DFT results

- ordered ZnSn0.5Si0.5P2 in I-4, (211) face: r²SCAN+rVV10 surface formation energy 1.09 J/m2
- Y3C in Immm, (001) face: vdW-DF3-opt2 surface formation energy 0.94 J/m2
- Ni4CaB in P6/mmm, (0001) face, no spin: DFT (r2SCAN) surface formation energy 1.91 J/m2
- NiFe5 in Cmmm, (131) face: r²SCAN+rVV10 surface formation energy 2.74 J/m2
- Zn2Pd3Mg3 in R3m, (11-20) face: DFT (r2SCAN) surface formation energy 1.09 J/m2
- Pd5Tb2Ge2 in P4/mmm, (102) face: DFT (r2SCAN) surface formation energy 1.32 J/m2
- NiBiSe in P213, (100) face, no spin: RPBE surface formation energy 0.29 J/m2
- SrAuSn3 in I4mm, (213) surface: DFT (r2SCAN) surface formation energy 0.48 J/m2
- lanthanum copper oxytelluride in P4/nmm, (001) face: DFT (r2SCAN) surface formation energy 0.67 J/m2
- Al2CuAgO4 in P-6m2, (10-10) face: r²SCAN+rVV10 surface formation energy 1.32 J/m2
- WMg2O5 in Cmcm, (100) face: DFT (r2SCAN) surface formation energy 0.84 J/m2
- La4Sr3O9 in R3, (0001) face: DFT (r2SCAN) (remark: may be polar) surface formation energy 0.83 J/m2
- Cu2ZnSnTeSe3 in P1, (02-1) surface: r²SCAN+rVV10 (remark: may be polar) surface formation energy 0.57 J/m2
- Y7Rh2Te2 in Imm2, (011) surface: DFT (r2SCAN) surface formation energy 0.73 J/m2
- Zn2Eu2As3 in C2/m, (001) face: r²SCAN+rVV10 surface formation energy 0.75 J/m2
- CoHf2As in P21/m, (012) face: DFT (r2SCAN) surface formation energy 1.59 J/m2